Task: estimate the r2SCAN with a full core hole result for a hydroxyl's O at interstitial H (charge +1) in amorphous Ga-Zn oxide (Ga:Zn = 5:1) (remark: such values missed their lab check; a learned potential made the glass; some sites include a lasting rearrangement of the glass).
Answer: centroid of the O K-edge absorption (over 528 to 548 eV, with 1 eV broadening, calibrated to ZnO's measured peak, mean over the 3 sites where it's bonded to 2 Ga and 1 Zn) 539.39 eV, centroid of the O K-edge absorption (over 528 to 548 eV, with 1 eV broadening, calibrated to ZnO's measured peak, mean over the 4 sites where it's bonded to 1 Ga and 1 Zn) 539.46 eV, shift of the onset of the O K-edge absorption (relative to the same atom without the defect, mean over 33 sites) 1.80 eV, shift of the onset of the O K-edge absorption (relative to the same atom without the defect, lowest of 33 sites) 0.83 eV, shift of the onset of the O K-edge absorption (relative to the same atom without the defect, highest of 33 sites) 3.08 eV and scatter (1σ) of the shift of the onset of the O K-edge absorption (over 33 sites) 0.51 eV